Simulation summary

compound, case, functional, remark, result
amorphous In-Zn oxide (In:Zn = 5:1), "O atom (bonded to 3 In and 1 Zn; 3.23 Å from the defect) at an O vacancy (charge +2; the missing O was bonded to 3 In; nearest metals In at 2.3 Å, In at 2.5 Å, In at 3.2 Å, In at 3.6 Å and In at 3.7 Å)", HSE06 on r²SCAN geometries, such values missed their lab check; a learned potential made the glass; includes a lasting rearrangement of the glass, ¹⁷O quadrupolar coupling constant C_Q 2.48 MHz
amorphous In-Ga-Zn oxide (In:Ga:Zn = 4:1:1), "O atom (bonded to 2 Ga and 1 Zn; to 2 Ga and 2 Zn without the defect; 3.73 Å from the defect) at interstitial H (charge -1; as H on metal; nearest metals In at 1.8 Å, In at 2.1 Å, Zn at 3.0 Å, In at 3.1 Å and In at 3.4 Å)", LAK on r²SCAN geometries, such values missed their lab check; a learned potential made the glass; usually not the lowest form at this charge, ¹⁷O quadrupolar coupling constant C_Q -4.12 MHz
amorphous indium zinc oxide with an atomic In:Zn ratio of 1:2, "O atom (bonded to 1 In and 3 Zn; 3.32 Å from the defect) at interstitial H (charge -1; as a hydroxyl; nearest metals Zn at 2.2 Å, Zn at 2.5 Å, Zn at 2.6 Å, In at 2.8 Å and In at 2.9 Å)", LAK on r²SCAN geometries, "such values missed their lab check; a learned potential made the glass; it may ionize in a larger cell; metals trap two of the electrons, and in HSE06 such forms are almost never as stable as charge +1; the sign means little, as η is near 1", ¹⁷O quadrupolar coupling constant C_Q 1.89 MHz
amorphous In-Ga-Zn-O (In:Ga:Zn = 10:1:1), "O atom (bonded to 4 In; 3.47 Å from the defect) at interstitial H (charge -1; as H on metal; nearest metals In at 1.7 Å, Zn at 2.2 Å, Ga at 3.0 Å, In at 3.1 Å and In at 3.5 Å)", HSE06 on r²SCAN geometries, such values missed their lab check; a learned potential made the glass; usually not the lowest form at this charge; includes a lasting rearrangement of the glass, ¹⁷O quadrupolar coupling constant C_Q 2.50 MHz
amorphous indium gallium oxide with an atomic In:Ga ratio of 3:1, "O atom (bonded to 4 In; 3.29 Å from the defect) at an O vacancy (charge 0; the missing O was bonded to 4 In; nearest metals In at 1.5 Å, In at 2.2 Å, In at 2.2 Å, In at 2.5 Å and In at 3.7 Å)", r2SCAN, such values missed their lab check; a learned potential made the glass, ¹⁷O quadrupolar coupling constant C_Q -2.15 MHz; asymmetry η_Q of the quadrupole coupling tensor 0.76
amorphous In-Ga-Zn-O (In:Ga:Zn = 3:2:1), "O atom (bonded to 2 In and 2 Ga; 2.75 Å from the defect) at an O vacancy (charge 0; the missing O was bonded to 1 In and 2 Ga; nearest metals Ga at 1.5 Å, In at 1.9 Å, Ga at 2.2 Å, Ga at 3.4 Å and Ga at 3.5 Å)", LAK on r²SCAN geometries, such values missed their lab check; a learned potential made the glass, ¹⁷O quadrupolar coupling constant C_Q 3.16 MHz
amorphous indium zinc oxide with an atomic In:Zn ratio of 2:1, "O atom (bonded to 4 In at 2.07 to 2.52 Å), defect-free, melt-quenched sample 5", LAK on r²SCAN geometries, "such values missed their lab check; a learned potential made the glass; the sign means little, as η is near 1", ¹⁷O quadrupolar coupling constant C_Q -3.34 MHz
amorphous In-Ga-Zn-O (In:Ga:Zn = 3:1:1), "O atom (bonded to 3 In and 1 Ga; 3.99 Å from the defect) at an O vacancy (charge +2; the missing O was bonded to 2 In and 1 Ga; nearest metals Ga at 1.8 Å, In at 2.0 Å, In at 2.5 Å, In at 3.4 Å and Zn at 3.5 Å)", LAK on r²SCAN geometries, such values missed their lab check; a learned potential made the glass; includes a lasting rearrangement of the glass, ¹⁷O quadrupolar coupling constant C_Q -1.61 MHz
amorphous Ga-Zn oxide (Ga:Zn = 1:2), "O atom (bonded to 1 Ga and 2 Zn; to 1 Ga and 3 Zn without the defect; 2.79 Å from the defect) at an O vacancy with one H 3.9 Å away (charge -1; as H on metal; the missing O was bonded to 4 Zn; the metals nearest to the vacant site are Zn at 1.6 Å, Zn at 1.8 Å, Zn at 1.9 Å, Zn at 2.1 Å and Zn at 2.9 Å)", r2SCAN, "such values missed their lab check; a learned potential made the glass; it may ionize in a larger cell; metals trap two of the electrons, and in HSE06 such forms are almost never as stable as charge +1", ¹⁷O quadrupolar coupling constant C_Q 4.27 MHz; asymmetry η_Q of the quadrupole coupling tensor 0.20
amorphous In-Ga-Zn-O (In:Ga:Zn = 3:1:2), "O atom (of a hydroxyl; neighbours Ga at 1.90 Å (which has 4 O), Zn at 2.20 Å (4 O), In at 2.34 Å (6 O); H at 0.979 Å; 0.98 Å from the defect) at two interstitial H from a split H2 (charge 0; as one H on metal and a hydroxyl; the metals nearest to either H are Zn at 1.6 Å, Zn at 1.9 Å, Ga at 2.3 Å, Zn at 2.5 Å and In at 2.7 Å)", LAK on r²SCAN geometries, such values missed their lab check; a learned potential made the glass; includes a lasting rearrangement of the glass, ¹⁷O quadrupolar coupling constant C_Q -6.06 MHz; asymmetry η_Q of the quadrupole coupling tensor 0.30
amorphous In-Ga oxide (In:Ga = 1:2), "O atom (bonded to 2 In and 1 Ga; 3.12 Å from the defect) at an O vacancy (charge +2; the missing O was bonded to 2 In and 1 Ga; nearest metals Ga at 2.1 Å, In at 2.2 Å, In at 2.4 Å, Ga at 2.9 Å and Ga at 3.4 Å)", r2SCAN, such values missed their lab check; a learned potential made the glass, ¹⁷O quadrupolar coupling constant C_Q 4.08 MHz; asymmetry η_Q of the quadrupole coupling tensor 0.34
amorphous In-Ga oxide (In:Ga = 1:5), "O atom (of a hydroxyl; neighbours Ga at 1.86 Å (which has 4 O), In at 2.32 Å (4 O); H at 0.989 Å; 0.99 Å from the defect) at interstitial H (charge -1; as a hydroxyl; nearest metals Ga at 2.4 Å, In at 2.6 Å, Ga at 2.7 Å, Ga at 2.9 Å and Ga at 2.9 Å)", r2SCAN, "such values missed their lab check; a learned potential made the glass; metals trap two of the electrons, and in HSE06 such forms are almost never as stable as charge +1", ¹⁷O quadrupolar coupling constant C_Q 6.17 MHz; asymmetry η_Q of the quadrupole coupling tensor 0.68
amorphous indium gallium oxide with an atomic In:Ga ratio of 2:1, "O atom (bonded to 4 In; 3.99 Å from the defect) at an O vacancy holding one H (charge -1; as H on metal; the missing O was bonded to 2 In and 1 Ga; nearest metals Ga at 1.9 Å, In at 2.1 Å, In at 2.3 Å, In at 3.2 Å and Ga at 3.3 Å)", LAK on r²SCAN geometries, "such values missed their lab check; a learned potential made the glass; metals trap two of the electrons, and in HSE06 such forms are almost never as stable as charge +1", ¹⁷O quadrupolar coupling constant C_Q 2.71 MHz
amorphous In-Ga-Zn-O (In:Ga:Zn = 1:4:1), "O atom (bonded to 1 In and 2 Ga; 2.96 Å from the defect) (the lower in coupling of 2 such) at an O vacancy (charge +2; the missing O was bonded to 1 In, 2 Ga and 1 Zn; nearest metals In at 2.4 Å, Ga at 2.5 Å, Zn at 2.7 Å, Ga at 2.8 Å and Zn at 3.2 Å)", r2SCAN, "such values missed their lab check; a learned potential made the glass; includes a lasting rearrangement of the glass; the sign means little, as η is near 1", ¹⁷O quadrupolar coupling constant C_Q 5.74 MHz; asymmetry η_Q of the quadrupole coupling tensor 0.94
amorphous gallium zinc oxide with an atomic Ga:Zn ratio of 1:1, "O atom (neighbours Ga at 1.86 Å (which has 4 O), Ga at 1.86 Å (5 O), Zn at 2.21 Å (4 O), Zn at 2.27 Å (5 O); 2.61 Å from the defect) at an O vacancy (charge +2; the missing O was bonded to 2 Ga and 1 Zn; nearest metals Zn at 1.5 Å, Ga at 2.1 Å, Ga at 2.9 Å, Zn at 3.1 Å and Ga at 3.3 Å)", HSE06 on r²SCAN geometries, "such values missed their lab check; a learned potential made the glass; includes a lasting rearrangement of the glass; the sign means little, as η is near 1", ¹⁷O quadrupolar coupling constant C_Q -3.90 MHz; asymmetry η_Q of the quadrupole coupling tensor 0.95
amorphous In-Ga-Zn oxide (In:Ga:Zn = 1:3:6), "O atom (bonded to 1 Ga and 3 Zn; 3.21 Å from the defect) at an O vacancy (charge 0; the missing O was bonded to 1 Ga and 3 Zn; nearest metals Ga at 1.6 Å, Zn at 1.6 Å, Zn at 2.1 Å, Zn at 2.4 Å and Ga at 3.4 Å)", r2SCAN, such values missed their lab check; a learned potential made the glass, ¹⁷O quadrupolar coupling constant C_Q 2.70 MHz; asymmetry η_Q of the quadrupole coupling tensor 0.54